Calculated properties

Q: What does HSE06 on r²SCAN geometries give for a Ga atom (with a share of the trapped electrons; neighbours O at 1.92, 1.93, 1.93 and 1.98 Å; nearest metal Ga at 2.78 Å; 1.87 Å from the defect) at an O vacancy (charge 0; the missing O was bonded to 1 In, 1 Ga and 2 Zn; nearest metals Zn at 1.8 Å, Ga at 1.9 Å, In at 2.0 Å, Zn at 2.5 Å and Zn at 3.7 Å) in amorphous InGaZnO4 (cooled at 270 K/ps) (remark: such values missed their lab check; a learned potential made the glass; the sign means little, as η is near 1)?
A: The quadrupole coupling C_Q of ⁷¹Ga is -14.7 MHz and the field-gradient asymmetry η is 0.99.